DFT results

Within r²SCAN+rVV10, against HSE06's band edges, interstitial H in CuMgBeInTe4 (space group I-4) is found to have an energy separation between the deepest defect level and the nearest band edge of 0.67 eV, a donor CTL below the CB minimum of 0.87 eV, an acceptor CTL w.r.t. VBM of 0.67 eV and a H⁺ interstitial formation energy at the valence band edge of 1.14 eV.
Within r²SCAN+rVV10, against HSE06's band edges, a substitutional Li impurity at the Zn site in triclinic Br1 Cd2 P1 Se2 Zn2 (space group P1, No. 1) is found to have an energy separation between the deepest defect level and the nearest band edge of 0.86 eV and an acceptor CTL w.r.t. VBM of 0.86 eV.
Interstitial H in monoclinic Al1 Cu1 Hg1 Te4 Zn1 (space group Pc, No. 7) was studied in r²SCAN+rVV10, against HSE06's band edges, where its energy separation between the deepest defect level and the nearest band edge equals 0.66 eV, its donor CTL below the CB minimum equals 0.89 eV, its acceptor CTL w.r.t. VBM equals 0.66 eV and its H⁺ interstitial formation energy at the valence band edge equals 1.18 eV.
Within r²SCAN+rVV10, against HSE06's band edges, interstitial H in monoclinic Cd2 Mg2 Se1 Te3 (space group C2, No. 5) is found to have an energy separation between the deepest defect level and the nearest band edge of 1.04 eV, a donor CTL below the CB minimum of 1.04 eV, an acceptor CTL w.r.t. VBM of 1.29 eV and a H⁺ interstitial formation energy at the valence band edge of 0.68 eV.
A substitutional Ag impurity at the Cd site in monoclinic Cd1 P1 Sb1 Sn1 (space group Cc, No. 9) was studied in a hydrogen-like model (on r²SCAN+rVV10's band mass) (remark: a hydrogen-like estimate), where its energy separation between the deepest defect level and the nearest band edge equals 0.02 eV and its silver acceptor depth relative to the valence band edge equals 0.02 eV.
Within r²SCAN, against HSE06's band edges, interstitial F in orthorhombic C1 N4 Si2 (space group Aea2, No. 41) is found to have an energy separation between the deepest defect level and the nearest band edge of 1.60 eV and an acceptor CTL w.r.t. VBM of 1.60 eV.
A substitutional As impurity at the Se site in orthorhombic La4 O4 S2 Se1 (space group Amm2, No. 38) was studied in r²SCAN, against HSE06's band edges, where its energy separation between the deepest defect level and the nearest band edge equals 1.08 eV and its dopant acceptor ionization energy E_A − E_V equals 1.08 eV.
Within r²SCAN, against HSE06's band edges, a substitutional P impurity at the S site in orthorhombic Be1 S2 Zn1 (space group Pmc21, No. 26) is found to have an energy separation between the deepest defect level and the nearest band edge of 1.38 eV, an acceptor CTL w.r.t. VBM of 1.38 eV, a classical barrier for nonradiative carrier capture of 4.69 eV and an acceptor-related emission peak energy of 2.65 eV.